DFT (r2SCAN) predicts that the 197Au Mössbauer parameters of AuZnAl$_{4}$ (P4/mmm) has a quadrupole splitting (Au) of 0.22 mm/s.
r2SCAN with HSE06 band edges predicts that interstitial Ti in TiGeO4 (Cmmm) (remark: further charges may be stable) has a transition level below conduction band (+4/+3) of 0.31 eV.
hybrid DFT (HSE06) gives interstitial H in Cu2HgSiTe2S2 (C2) a transition level above valence band (+1/-1) of 0.88 eV and a transition level below conduction band (+1/-1) of 0.13 eV.
DFT (r2SCAN) gives Ti$_{2}$Co$_{2}$Pd (P4/mbm) a magnon bandwidth of 591 meV and a fastest magnon speed of 42 km/s.
r2SCAN+rVV10 with HSE06 band edges gives the tetragonal XeF$_{2}$(110)/rhombohedral GeSb$_{2}$Te$_{4}$(0001) heterointerface (remark: this method missed its lab check) a conduction offset (film less substrate) of 0.46 eV.
DFT (r2SCAN) predicts that Rb$_{4}$IrO$_{4}$ (I4/m) has a field gradient Vzz (Ir) of 53.1 ×10²¹ V/m² and a field gradient's asymmetry (Ir) of 0.00.
DFT (r2SCAN) predicts that CaRhIrAs$_{2}$ (I$\bar{4}$m2) has a field gradient Vzz (Rh) of 1.04 ×10²¹ V/m².
HSE06 with spin–orbit coupling gives Sn$_{3}$As$_{2}$Te$_{2}$S$_{4}$ (R$\bar{3}$m) a undoped conductivity over relaxation time (c, 300 K) of 0.043 ×10¹⁸ per Ω m s, a undoped conductivity over relaxation time (c, 600 K) of 0.47 ×10¹⁸ per Ω m s and a undoped conductivity over relaxation time (c, 900 K) of 1.4 ×10¹⁸ per Ω m s.
DFT (r2SCAN) gives Ac$_{2}$NiMnO$_{6}$ (C2/m) a Curie temperature of 282 K, a mean field temperature of 456 K, a Curie Weiss temperature of 400 K, a magnon bandwidth of 248 meV, a spin wave stiffness of 121 meV Å² and an exchange stiffness of 2.0 pJ/m.
DFT (r2SCAN) predicts that LaAuGa (Pnma) has a quadrupole coupling size (Au) of 313 MHz and a highest NQR line (Au) of 158 MHz.
r2SCAN+rVV10 predicts that Zn$_{2}$Sn$_{2}$As$_{3}$P (C2) has a rms displacement at 298 K (Zn, a) of 0.108 Å, a rms displacement at 298 K (Zn, b) of 0.108 Å, a rms displacement at 298 K (Zn, c) of 0.109 Å, a rms displacement at 298 K (Sn, a) of 0.092 Å, a rms displacement at 298 K (Sn, b) of 0.094 Å and a rms displacement at 298 K (Sn, c) of 0.095 Å.
r2SCAN with spin–orbit coupling predicts that NiMn$_{2}$Se$_{4}$ (C2/m) has a magnetic anisotropy constant of 0.25 MJ/m³, a magnetic anisotropy energy of 0.069 meV per magnetic atom, a magnetic anisotropy field of 1.2 T, a magnetic hardness parameter of 1.07 and a bound on the energy product of 55 kJ/m³.
r2SCAN with HSE06 band edges gives Cl on O's site in α-NbO2 (I41/a) (site 16f at 0.12 0.02 0.75, in the growth that favours it most) (remark: further charges may be stable; The perfect crystal gains by a distortion that a defect or a carrier set off in another calculation, so it is probably unstable at 0 K, and these numbers are for the undistorted form) a formation energy with Fermi level at valence band top (charge +1) of 0.70 eV.
r2SCAN+U predicts that MgMnP4O12 (C2/c) (at 300 K) has a median free path (heat carriers) of 8.6 nm and a median lifetime (heat carriers) of 3.1 ps.
HSE06 with spin–orbit coupling predicts that conduction-band electrons in Pb$_{3}$SnTe$_{4}$ (Pm$\bar{3}$m) has a Seebeck coefficient at 600 K (doping 1e+18 per cm³) of -40 μV/K, a Seebeck coefficient at 600 K (doping 1e+19 per cm³) of -80 μV/K and a Seebeck coefficient at 600 K (doping 1e+20 per cm³) of -89 μV/K.
DFT (r2SCAN) gives BaH$_{2}$SiP$_{4}$O$_{14}$ (P$\bar{1}$) (at 600 K) a frequency below which heat is carried (50%) of 101 cm-1.